Calculated properties

compound, space group, system, functional, remark, result
wurtzite AlN doped with 16.7% Y on the cation sites, -, "(0001) film at 0% biaxial strain, one quasi-random Al40Y8N48 cell", DFT-r2SCAN, not checked against measurements, piezoelectrically stiffened longitudinal sound velocity along the c axis 9.29 km s⁻¹
amorphous InGaZnO4 of low density (5.53 g/cm³), -, "O atom (neighbours Ga at 1.81 Å (which has 4 O), Zn at 1.95 Å (5 O), In at 2.16 Å (5 O); 3.08 Å from the defect) at an O vacancy holding one H (charge +1; as H on metal; the missing O was bonded to 2 In, 1 Ga and 1 Zn; nearest metals Ga at 1.8 Å, In at 2.2 Å, In at 2.6 Å, Zn at 3.6 Å and Zn at 3.7 Å)", r2SCAN ΔSCF, "not checked against measurements; a learned potential made the glass; includes a lasting rearrangement of the glass; without the cell's charged background, about 0.2 eV higher per unit of positive charge", ΔBE(O 1s) relative to the O mean in the defect-free film -0.64 eV
the gas-phase protolysis AlH(CH3)2 + HCl → Al(CH3)2Cl + H2, -, -, CCSD(T)//ωB97X-D3(BJ), -, heat of reaction ΔH at 298 K -160.5 kJ/mol
amorphous In-Ga oxide (In:Ga = 1:1), -, "Ga atom (neighbours O at 1.87, 1.90, 1.94 and 1.99 Å; H at 1.69 Å; nearest metal In at 3.10 Å; 1.69 Å from the defect) at interstitial H (charge -1; as H on metal; nearest metals Ga at 1.7 Å, In at 2.0 Å, In at 2.7 Å, Ga at 3.0 Å and In at 3.6 Å)", DFT-r2SCAN, "not checked against measurements; a learned potential made the glass; usually not the lowest form at this charge; without the cell's charged background, about 0.2 eV higher per unit of positive charge; with the core hole its sign may differ", "initial-state Ga 1s binding energy relative to the average for gallium in the defect-free film -0.35 eV; initial-state contribution to the Ga 1s binding energy shift, referenced to the same atom with no defect present -0.50 eV"
"isolated Cs atom on defective free-standing ML 1H-WS2 (one V_S, upper S sublayer)", -, "where it lands from above, in a periodic sheet of 80 atoms", HSE06+rVV10 on r2SCAN+rVV10 geometries, -, E_HOMO vs. vacuum level on the side with the atom -4.32 eV; LUMO energy relative to the vacuum level on the atom's side -3.27 eV
"ion-pair dissociation channel e⁻ + SnH2Cl → SnH2⁺ + Cl⁻ + e⁻ (gas phase, cation as loosely bound fragments)", -, -, ωB97M-V//ωB97X-D3(BJ), not checked against measurements, "E_th (thermochemical, 0 K) 6.98 eV"
amorphous 1:2:1 indium-gallium-zinc oxide, -, "Zn atom (neighbours O at 1.94, 1.97, 2.00, 2.17 and 2.35 Å; nearest metal Zn at 2.89 Å; 2.35 Å from the defect) at interstitial H (charge 0; as unbonded H; nearest metals Zn at 2.3 Å, Ga at 2.5 Å, Zn at 2.7 Å, Ga at 2.7 Å and In at 2.7 Å)", DFT-r2SCAN, a learned potential made the glass; this form is never the stable one in HSE06, s-projected atomic spin population (PAW sphere) -0.005 electrons; p component of the local spin magnetization in the PAW sphere -0.004 electrons; d contribution to the atomic spin moment inside the PAW sphere 0.005 electrons
gaseous Sb4, -, name: tetraantimony, ωB97M-V without VV10//ωB97X-D3(BJ), not checked against measurements, isotropic static electronic polarizability 25.1 Å^3
Σ43 (335)[1-10] symmetric tilt grain boundary in fluorite CoSi2, -, -, RPBE, not checked against measurements; may include another fault beside the boundary; a lower structure may exist; may depend on the cell's size, work of separation of the interface 2.28 J m-2
O vacancy near an interface of the HfO2/SiO2/Si(001) stack, -, "2.1 Å into the amorphous SiO2 from interface 2, the first interface of SiO2 with HfO2, at a site bonded to 2 Si", DFT-r2SCAN, one site in one model; one charge is only metastable; includes a wider rearrangement of the stack; the same calculation in HSE06 missed its lab check, "ε(+2/0) − E_VBM, Si -0.49 eV"
gas-phase electron-impact dissociative ionization IrF(CO)2 + e⁻ → F⁺ + Ir(CO)2 + 2e⁻, -, -, PBE0-D3(BJ)//ωB97X-D3(BJ), not checked against measurements, "E_th (thermochemical, 0 K) 22.11 eV"
RhSi, P213, "interstitial Rh, in an open site, not as a dumbbell, lowest such form found", PBEsol + dilute-defect thermodynamics, not checked against measurements, "effective formation energy at 300 °C in the stoichiometric crystal 4.26 eV; E_f^eff (300 °C, 0.2 at.% excess Rh) 3.27 eV; E_f^eff (300 °C, 0.2 at.% excess Si) 5.58 eV"